DFT results

compound; space group; case; functional; remark; result
tetragonal SrHfO3; I4/mcm; F on O's site; a hydrogen-like model (on r2SCAN+rVV10's band mass); a hydrogen-like estimate; "defect's deepest level by HSE06, from the nearer band edge 0.01 eV; dopant donor level below the conduction-band bottom, by HSE06 0.01 eV"
Cd2Ta2O7; Fd-3m; Ti on Cd's site; the study of a defect in HSE06 (with r2SCAN's lattice and size correction); -; defect's deepest level by HSE06, from the nearer band edge 0.32 eV